r2SCAN with semicore states run on amorphous In-Zn-O with In:Zn = 2:1, O atom (bonded to 3 In and 1 Zn at 2.03 to 2.19 Å), defect-free, quenched sample 6 (remark: such values missed their lab check; a learned potential made the glass) finished: ¹⁷O NMR quadrupolar coupling parameter C_Q = 1.22 MHz